Relaxed structures from a DFT study of the reaction Zn (adatom) + In (top layer) → Zn (top layer) + In (adatom) (incorporation of an adatom) on clean InP(110)

They can include metastable forms and reference structures, such as a clean host or a free molecule. Learned potentials proposed many of the starting structures, and made any amorphous part.

A slab (H12In30P30Zn), relaxed in r2SCAN+rVV10 with the first 24 atoms held:
73
Lattice="12.4857 0 0 0 11.7716 0 0 0 22.5" pbc="T T F"
H 0 1.01 6
H 4.162 1.01 6
H 8.324 1.01 6
H 0 6.896 6
H 4.162 6.896 6
H 8.324 6.896 6
H 2.081 3.589 6.261
H 6.243 3.589 6.261
H 10.405 3.589 6.261
H 2.081 9.475 6.261
H 6.243 9.475 6.261
H 10.405 9.475 6.261
In 0 0 7.429
In 4.162 0 7.429
In 8.324 0 7.429
P 2.081 4.414 7.429
P 6.243 4.414 7.429
P 10.405 4.414 7.429
In 0 5.886 7.429
In 4.162 5.886 7.429
In 8.324 5.886 7.429
P 2.081 10.3 7.429
P 6.243 10.3 7.429
P 10.405 10.3 7.429
P 4.162 1.38 9.535
P 8.329 1.386 9.539
P 12.479 1.386 9.538
In 2.08 2.856 9.467
In 6.243 2.856 9.468
In 10.404 2.87 9.483
P 4.161 7.29 9.517
P 8.33 7.276 9.538
P 12.478 7.276 9.538
In 2.073 8.75 9.479
In 6.25 8.749 9.478
In 10.404 8.759 9.486
P 2.091 4.338 11.545
P 6.231 4.338 11.546
In 4.161 11.61 11.55
P 10.404 4.313 11.602
In 0 5.798 11.596
In 4.161 5.846 11.591
In 8.323 5.799 11.596
P 2.058 10.171 11.604
P 6.264 10.169 11.604
P 10.404 10.161 11.63
In 8.33 11.665 11.587
In 12.477 11.666 11.586
P 4.161 1.349 13.606
In 2.118 2.878 13.645
In 6.204 2.878 13.646
P 0.022 1.407 13.662
P 8.3 1.406 13.662
In 10.404 2.84 13.721
P 0.026 7.233 13.725
P 8.296 7.233 13.726
P 4.161 7.295 13.676
In 10.404 8.696 13.786
In 2.105 8.762 13.784
In 6.217 8.762 13.784
Zn 4.159 5.534 15.117
In 0.005 11.281 15.321
In 8.316 11.28 15.322
In 8.322 5.31 15.375
In 12.483 5.31 15.374
In 4.16 11.397 15.515
P 2.298 4.288 15.794
P 6.021 4.288 15.794
P 10.403 4.044 16.012
P 10.404 10.048 15.966
P 2.075 10.059 15.997
P 6.246 10.059 15.997
In 4.159 2.443 16.727

A slab (H12In30P30Zn), relaxed in r2SCAN+rVV10 with the first 24 atoms held:
73
Lattice="12.4857 0 0 0 11.7716 0 0 0 22.5" pbc="T T F"
H 0 1.01 6
H 4.162 1.01 6
H 8.324 1.01 6
H 0 6.896 6
H 4.162 6.896 6
H 8.324 6.896 6
H 2.081 3.589 6.261
H 6.243 3.589 6.261
H 10.405 3.589 6.261
H 2.081 9.475 6.261
H 6.243 9.475 6.261
H 10.405 9.475 6.261
In 0 0 7.429
In 4.162 0 7.429
In 8.324 0 7.429
P 2.081 4.414 7.429
P 6.243 4.414 7.429
P 10.405 4.414 7.429
In 0 5.886 7.429
In 4.162 5.886 7.429
In 8.324 5.886 7.429
P 2.081 10.3 7.429
P 6.243 10.3 7.429
P 10.405 10.3 7.429
P 0.002 1.382 9.536
P 4.171 1.385 9.537
P 8.312 1.387 9.537
In 2.086 2.855 9.466
In 6.24 2.877 9.485
In 10.401 2.853 9.47
P -0.001 7.303 9.506
P 4.171 7.266 9.545
P 8.315 7.273 9.54
In 2.103 8.749 9.477
In 6.238 8.758 9.488
In 10.387 8.752 9.478
P 2.088 4.345 11.54
In 12.483 5.809 11.531
P 6.235 4.309 11.6
P 10.403 4.327 11.564
In 4.176 5.83 11.641
In 8.309 5.797 11.6
P 6.241 10.142 11.642
P 2.11 10.172 11.6
P 10.377 10.194 11.589
In 0.011 11.617 11.554
In 4.182 11.661 11.581
In 8.294 11.672 11.587
P 0.016 1.368 13.607
In 2.087 2.883 13.631
P -0.001 7.398 13.551
P 4.156 1.394 13.656
P 8.309 1.412 13.661
In 10.42 2.84 13.656
P 8.341 7.23 13.73
In 6.218 2.893 13.765
P 4.135 7.146 13.817
In 6.199 8.655 13.801
In 2.152 8.757 13.774
In 10.37 8.803 13.765
In 0.013 5.546 15.175
Zn 4.255 5.336 15.303
In 4.166 11.28 15.327
In 8.307 11.289 15.32
In 8.221 5.305 15.384
In 0.002 11.375 15.471
P 2.079 4.274 15.812
P 10.51 4.18 15.881
P 6.114 4.121 15.994
P 6.241 10.038 15.973
P 2.087 10.054 15.987
P 10.393 10.07 15.987
In 0.259 2.417 16.721

A slab (H12In30P30Zn), relaxed in r2SCAN+rVV10 with the first 24 atoms held:
73
Lattice="12.4857 0 0 0 11.7716 0 0 0 22.5" pbc="T T F"
H 0 1.01 6
H 4.162 1.01 6
H 8.324 1.01 6
H 0 6.896 6
H 4.162 6.896 6
H 8.324 6.896 6
H 2.081 3.589 6.261
H 6.243 3.589 6.261
H 10.405 3.589 6.261
H 2.081 9.475 6.261
H 6.243 9.475 6.261
H 10.405 9.475 6.261
In 0 0 7.429
In 4.162 0 7.429
In 8.324 0 7.429
P 2.081 4.414 7.429
P 6.243 4.414 7.429
P 10.405 4.414 7.429
In 0 5.886 7.429
In 4.162 5.886 7.429
In 8.324 5.886 7.429
P 2.081 10.3 7.429
P 6.243 10.3 7.429
P 10.405 10.3 7.429
P 4.161 1.408 9.512
P 8.325 1.391 9.534
P 12.483 1.391 9.533
In 2.073 2.873 9.481
In 6.249 2.873 9.481
In 10.404 2.87 9.484
P 8.329 7.272 9.537
P 12.479 7.272 9.537
In 2.082 8.737 9.467
In 6.24 8.737 9.466
In 10.404 8.753 9.479
P 4.161 7.26 9.552
In 4.161 11.683 11.538
P 2.067 4.3 11.593
P 6.254 4.3 11.594
P 10.404 4.281 11.616
In 4.161 5.765 11.614
In 8.331 5.782 11.588
In 12.476 5.782 11.588
P 2.083 10.2 11.565
P 6.238 10.199 11.565
P 10.403 10.197 11.596
In -0.001 11.682 11.585
In 8.322 11.682 11.585
P 4.16 1.465 13.577
In 2.113 8.692 13.644
In 6.208 8.692 13.645
P 0.026 1.377 13.689
P 8.295 1.378 13.689
P 0.001 7.268 13.675
P 8.319 7.268 13.675
In 10.403 8.722 13.716
In 10.403 2.84 13.782
In 2.081 2.936 13.797
In 6.24 2.936 13.798
P 4.16 7.182 13.755
In 4.159 11.384 15.207
Zn 4.16 5.346 15.283
In 0.049 5.357 15.347
In 8.271 5.356 15.347
In 8.357 11.239 15.322
In 12.449 11.239 15.323
P 2.146 10.042 15.877
P 6.173 10.042 15.876
P 10.403 4.163 15.969
P 2.2 4.253 15.95
P 6.119 4.253 15.951
P 10.403 9.958 15.991
In 4.162 8.03 16.792

A slab (H12In30P30Zn), relaxed in r2SCAN+rVV10 with the first 24 atoms held:
73
Lattice="12.4857 0 0 0 11.7716 0 0 0 22.5" pbc="T T F"
H 0 1.01 6
H 4.162 1.01 6
H 8.324 1.01 6
H 0 6.896 6
H 4.162 6.896 6
H 8.324 6.896 6
H 2.081 3.589 6.261
H 6.243 3.589 6.261
H 10.405 3.589 6.261
H 2.081 9.475 6.261
H 6.243 9.475 6.261
H 10.405 9.475 6.261
In 0 0 7.429
In 4.162 0 7.429
In 8.324 0 7.429
P 2.081 4.414 7.429
P 6.243 4.414 7.429
P 10.405 4.414 7.429
In 0 5.886 7.429
In 4.162 5.886 7.429
In 8.324 5.886 7.429
P 2.081 10.3 7.429
P 6.243 10.3 7.429
P 10.405 10.3 7.429
P 0.002 1.414 9.508
P 4.168 1.388 9.534
P 8.315 1.389 9.536
In 2.096 2.873 9.482
In 6.241 2.878 9.489
In 10.391 2.868 9.481
P 0 7.269 9.54
P 4.169 7.261 9.548
P 8.316 7.274 9.538
In 2.09 8.735 9.466
In 6.235 8.75 9.479
In 10.401 8.738 9.467
In 0.007 11.689 11.532
P 2.113 4.307 11.588
P 6.237 4.281 11.619
P 10.381 4.311 11.59
In 0.009 5.744 11.571
In 4.18 5.812 11.641
In 8.298 5.79 11.594
P 2.08 10.197 11.567
P 6.238 10.171 11.612
P 10.405 10.215 11.561
In 4.17 11.669 11.578
In 8.303 11.675 11.585
P 0.019 1.521 13.54
In 2.118 8.674 13.636
In 10.416 8.715 13.638
P 4.147 1.36 13.681
P 8.316 1.372 13.689
P 0.003 7.232 13.665
P 8.328 7.267 13.691
In 6.201 8.672 13.73
In 6.216 2.883 13.822
In 10.372 2.908 13.758
In 2.136 2.961 13.799
P 4.155 7.182 13.788
In 0.002 11.448 15.158
Zn 4.161 5.371 15.286
In 4.231 11.249 15.338
In 8.269 11.241 15.328
In 8.243 5.347 15.36
In 0.053 5.349 15.452
P 1.994 10.088 15.847
P 6.101 4.234 15.947
P 10.502 10.081 15.861
P 2.225 4.236 15.968
P 10.379 4.154 15.983
P 6.248 9.936 16.011
In 0.062 8.222 16.778
